Simulation summary

hydroxylated monoclinic HfO₂(1̄11) surface (2.3 terminal OH/nm², 2.3 bridging OH/nm²), Cl atom (in Cl2P; bonded to P) of reacted PCl3 (split into Cl2P (on Hf and O) and Cl (on Hf)), coverage 0.76 × 10¹⁴ cm⁻² by HSE06 ΔSCF on r2SCAN+rVV10 geometries (remark: its lab check passed, but had no case like this; other products may be lower) => EB(Cl 2p3/2) (adsorbate-free surface E_vac = 0, calibrated to one experimental line) 204.36 eV
surface step MoF₆* + B* → MoF₅* + BF* on an Mo(321) slab carrying 16.2 preadsorbed B atoms per nm², surface cell area 1.11 nm² by optB88-vdW//rev-vdW-DF2 (remark: the same calculation in rev-vdW-DF2 missed its lab check on clean surfaces' barriers; the search may have missed a lower arrangement of the layer; the clean surface's value is doubtful; it binds differently on the clean surface) => TS energy shift, covered minus clean surface, gas-referenced 1.69 eV
a-InGaZnO (In:Ga:Zn = 5:1:6), O atom (bonded to 1 In and 3 Zn; 3.11 Å from the defect) at an O vacancy (charge +2; the missing O was bonded to 1 In, 1 Ga and 2 Zn; nearest metals Zn at 1.9 Å, Zn at 2.2 Å, Ga at 2.4 Å, In at 2.6 Å and Zn at 3.1 Å) by r²SCAN (remark: not checked against measurements; a learned potential made the glass; without the cell's charged background, about 0.2 eV higher per unit of positive charge; with the core hole its sign may differ) => O 1s XPS binding energy shift (initial-state approximation) referenced to the mean of all O sites in the defect-free film 0.37 eV, ΔEB(O 1s, initial state) with respect to the same site in the defect-free cell 0.00 eV
solid Fe(C5Me5)(C4H4N) (C4H4N has SMILES c1cc[n-]c1), disordered molecular crystal modeled as ordered, space group P21/c, 4 formula units in the primitive cell by rev-vdW-DF2 (remark: this method missed its lab check on differences between like compounds; probably too high, as the crystal has no thermal expansion or disorder) => sublimation entropy ΔS_sub at 298 K and 1 bar 211 J/(mol K)
silicon (111) surface with one OH bonded to every outermost atom, surface O atom (bonded to H and Si, and to Zr of the adsorbate; donating an H bond to Cl; level with the adsorbate-free surface's top heavy atom) beside reacted ZrCl4 (split into Cl3Zr (on O) and Cl (with no bond to the surface)), coverage 0.87 × 10¹⁴ cm⁻² by PBEsol ΔSCF on r2SCAN+rVV10 geometries (remark: its lab check passed, but had no case like this; an idealized termination; other products may be lower) => EB(O 1s) (adsorbate-free surface E_vac = 0, calibrated to one experimental line) 536.38 eV
SiH3(NMe2) adsorbed on bare RuO2(110), coverage 0.85 per nm², intact by r2SCAN+rVV10 (remark: the slab's magnetism is unchecked; the slab's magnetism is probably much exaggerated; at best metastable, as a reacted form is lower in r2SCAN+rVV10) => shortest bond from adsorbate N to surface Ru 2.30 angstrom, shortest bond from adsorbate H to surface Ru 1.95 angstrom, largest Δd(Si-N) on adsorption 0.077 angstrom, largest Δd(Si-H) on adsorption 0.047 angstrom, largest Δd(C-N) on adsorption 0.042 angstrom
amorphous indium gallium oxide with an atomic In:Ga ratio of 1:2, O atom (bonded to 2 In and 1 Ga; 2.43 Å from the defect) at an O vacancy holding one H (charge -1; as H on metal; the missing O was bonded to 2 In and 1 Ga; nearest metals In at 1.9 Å, In at 1.9 Å, Ga at 1.9 Å, In at 3.3 Å and Ga at 3.5 Å) by r²SCAN (remark: such values missed their lab check; a learned potential made the glass; metals trap two of the electrons, and in HSE06 such forms are almost never as stable as charge +1) => electric quadrupole coupling constant C_Q of the O-17 nucleus 4.17 MHz, EFG tensor asymmetry 0.13
halite-structured ZnO with a cation-site Na occupancy of 8.33% and compensating oxygen vacancies making up 4.17% of the O sublattice, 0 GPa, Zn₄₄Na₄O₄₆ quasirandom supercell, single configuration by DFT-LDA (remark: the same calculation in HSE06 missed its lab check) => calculated energy gap (counting any defect levels) 0.90 eV
rutile O₂Sn, In dopant on a Sn site next to an In dopant on a Sn site (InSn–InSn), charge +1, spin 3/2, about C1 symmetry, nucleus: O with 2 Sn at 2.16 to 2.18 Å and 1 In at 2.30 Å, 3.37 Å from the atom with the most spin by HSE (remark: a lower, rearranged state exists; a state with opposed spins is lower; the ground state is unsure) => l = 1 component of the spin population in the atom's PAW sphere 0.716 electrons
cubic CdTe, vacant Cd site next to a vacant Cd site (VCd–VCd), charge -2, atom: Te with 1 Te at 2.81 Å and 2 Cd at 2.89 Å, 2.1 Å from the defect by r2SCAN ΔSCF (remark: such values missed their lab check, which had only other elements; less sure, as charge may have moved towards the hole) => binding-energy shift of the Te 3d photoemission peak from its position in the defect-free material 0.04 eV, final-state contribution to the Te 3d core-level shift relative to the perfect crystal -0.06 eV
N₂H₄ on Rh(211) in the presence of preadsorbed EtCp (1.7 ligands/nm²), surface cell area 1.78 nm² by rev-vdW-DF2 => Bader charge on the adsorbate (net) 0.20 e, adsorbate-induced work function change -0.49 eV, highest harmonic wavenumber of the adsorbate 3411 cm⁻¹
wurtzite GaN (P6₃mc), Cd dopant on a Ga site next to an As dopant on a N site (CdGa–AsN), charge 0, spin 1/2, about Cs symmetry, nucleus: Ga with 4 N at 1.93 to 1.95 Å, 4.93 Å from the atom with the most spin, mean of 2 alike by DD-PBE0 on HSE06 geometries (remark: the isotropic part lacks core polarization) => isotropic hyperfine parameter a(⁶⁹Ga) 15.0 MHz, axial hyperfine coupling constant b of ⁶⁹Ga (with A∥ = a + 2b) 2.41 MHz
Ga/Lu co-doped zinc-blende AlN (8.33% Ga and 8.33% Lu, as fractions of cation sites), 0 GPa, Al₄₀Ga₄Lu₄N₄₈ quasirandom supercell, single configuration by HSE06 on r2SCAN+rVV10 geometries (remark: not checked against measurements) => ΔEv relative to wurtzite (anion alignment) -0.13 eV, CBM offset from the wurtzite phase with alignment at the anions -0.70 eV
corundum (Al₂O₃), Zr dopant on an Al site (ZrAl), electrically neutral, paramagnetic with 1 unpaired e⁻ by r²SCAN => dNN(Zr–O) 1.99 angstrom, k_stretch(Zr–O) for the nearest O 16.0 eV/Å², d(Zr–O) for the 2nd closest O atom 2.07 angstrom, k_stretch(Zr–O) for the 2nd closest O atom to Zr 14.1 eV/Å², distance between Zr and its 3rd closest O neighbor 2.08 angstrom, Zr–O stretching force constant for the 3rd nearest O atom 12.8 eV/Å²
Mo impurity at the hcp Ru (112̄1)[11̄00] symmetric tilt GB, solute concentration per unit boundary area: 1.19 nm⁻² by RPBE (remark: the same calculation in r2SCAN missed its lab check) => lowest segregation energy E_seg,min with respect to the most stable solute site in bulk Ru (negative if bound) -0.16 eV
fluorinated ZnO(101̄0) surface of wurtzite, 11.9 F per nm², C atom (bonded to H and 2 C) of intact adsorbed acetylacetone (enol), coverage 0.75 × 10¹⁴ cm⁻² by r2SCAN on r2SCAN+rVV10 geometries (remark: the surface is metastable, as it has a lower form; at best metastable, as a reacted form is lower; a bond of the surface opens) => atoms-in-molecules (AIM) charge on C in the ground state 0.19 e, net Bader charge of the core-ionized carbon atom, core-hole charge included -1.24 e, adsorbate Bader electron gain in the core-hole state (overstates charge transfer) 0.13